Computed values

PBEsol predicts that AuMgPdY (F-43m) has a bulk modulus K of 97 GPa.
SevenNet-0 (machine-learned potential) gives AlAu4In3Ti4 (Imm2) a bulk modulus K of 126 GPa.